{"compound": "CoPt7", "space_group": "Fm-3m", "method": "HSE06", "remark": "doubtful", "elastic constant C44 [GPa]": 126.6, "Poisson's ratio (Hill average)": 0.327, "longitudinal speed of sound in a polycrystal [km/s]": 4.430, "transverse speed of sound in a polycrystal [km/s]": 2.248, "elastic Debye temperature [K]": 304.6}
{"compound": "Ag2CoInPd", "space_group": "P3m1", "system": "+2.4% biaxial strain in the (0001) plane, other dimensions held", "method": "r2SCAN", "lowest optical phonon at the zone centre (negative if imaginary) [cm⁻¹]": 79.23}
{"compound": "C4Hf2SiTi", "space_group": "P3m1", "system": "at 8 GPa", "method": "PBEsol+DMFT", "calculated band gap [eV]": 0.78}
{"compound": "K2HgBr3Cl", "space_group": "Cm", "method": "r2SCAN", "mean electron mass [m_e]": 0.41}
{"compound": "GaMoTa", "space_group": "I4mm", "method": "r2SCAN", "resistivity times mean free path, ρλ (in the basal plane) [10⁻¹⁶ Ω m²]": 31.07, "resistivity times mean free path, ρλ (along c) [10⁻¹⁶ Ω m²]": 21.41}
{"compound": "Sr6STeSe4", "space_group": "C2/m", "method": "r2SCAN", "static permittivity": 10.9}
{"compound": "BaMgGa", "space_group": "P4/nmm", "method": "MACE-MPA-0 (machine-learned potential)", "bulk modulus [GPa]": 24}
{"compound": "AsIn2O8Ta", "space_group": "Cmmm", "method": "PBEsol", "hole mass (harmonic mean over directions) [m_e]": 1.887, "shear modulus (Hill average) [GPa]": 82.39, "Young's modulus (Hill average) [GPa]": 215.7, "Poisson's ratio (Hill average)": 0.309, "longitudinal speed of sound in a polycrystal [km/s]": 6.401}
{"compound": "Cs2F6GaRb", "space_group": "C2/m", "method": "r2SCAN", "volume [Å³/atom]": 19.2}
{"compound": "Bi7SbSe12", "space_group": "Pm", "method": "PET-OMat-S+D3(BJ) (machine-learned potential)", "energy of formation [eV/atom]": -0.37}
{"compound": "Cd2MgTe3", "space_group": "P-3m1", "method": "PBEsol", "volume [Å³/atom]": 26.7}
{"compound": "Ti5Cr", "space_group": "P-1", "method": "OFR2", "density of states within about 0.2 eV of the Fermi level [states/eV per atom]": 1.179}
{"compound": "LaO8ScTa2", "space_group": "C2", "method": "PBE0-1/3", "calculated smallest direct gap [eV]": 7.096}
{"compound": "Cl3GeH4N", "space_group": "R3", "system": "at 0.5 GPa", "method": "rVV10", "remark": "doubtful: it relaxed to a cell whose proportions differ from the given one's by over 8%", "volume [Å³/atom]": 16.7}
{"compound": "Ni2Si2Zr", "space_group": "I4/mmm", "system": "+1.5% uniaxial strain along [001]", "method": "MS1", "density of states within about 0.2 eV of the Fermi level [states/eV per atom]": 0.576, "energy relative to the unstrained cell [meV/atom]": 1.769, "uniaxial stress, positive in tension [GPa]": 2.409}
{"compound": "ordered CdGe0.5Si0.5Sb2", "space_group": "I-4", "method": "r2SCAN", "lowest optical phonon at the zone centre (negative if imaginary) [cm⁻¹]": 37.64, "mean lattice thermal conductivity at 300 K [W/(m K)]": 5.910, "lattice thermal conductivity across the c axis at 300 K [W/(m K)]": 6.087, "lattice thermal conductivity along the c axis at 300 K [W/(m K)]": 5.556, "mean lattice thermal conductivity at 300 K with a single isotope of each element [W/(m K)]": 5.990}